Computed values

Hg4S2SeTe [I-42m] (on the lattice of Cd4S2SeTe) was studied in DFT-r2SCAN, where its lowest optical phonon at the zone centre (negative if imaginary) equals 10.79 cm⁻¹.

Within SCAN+rVV10, GeCl3 [R-3] is found to have a formation energy of -1.04 eV per atom.

FrCs4HBr4 [I4/m] (-1.5% uniaxial strain along [100]) was studied in DFT-HSE06 (remark: without LO-TO splitting), where its highest zone-center phonon frequency equals 399 cm⁻¹.

WMo3Se8 [P-6m2] (+1.5% uniaxial strain along [11-20], other dimensions held) was studied in PET-OMAD-S+D3(BJ) (machine-learned potential), where its energy relative to the unstrained cell equals 2.522 meV/atom and its uniaxial stress, positive in tension equals 2.836 GPa.